Simulation summary

Compound & Case & Method & Remark & Largest harmonic vibrational wavenumber with only the defect atoms free to move [1/cm] & Average Bader charge of those O atoms [e] \\
\hline
molecule of O$_2$ occupying an interstice in an amorphous oxide of Ga and Zn in the atomic ratio 2:1 & charge state 0, triplet O$_2$, neither O atom bonded to a metal & r²SCAN & a learned potential made the glass & 1577 & -0.04 \\